First-principles data

a bilayer of H-MoSeTe (Te-Mo-Se from the bottom) on H-MoSeTe (Se-Mo-Te from the bottom) sliding from AbA BcB to AbA CaC stacking, sites lettered from the bottom, anions in capitals / r2SCAN+rVV10 (remark: not checked against measurements) / area-normalized sliding barrier: 1.430 meV/Å² / ideal interlayer shear strength: 365 MPa / monolayer 2D elastic constant C11: 104.8 N/m / monolayer 2D elastic constant C12: 23.0 N/m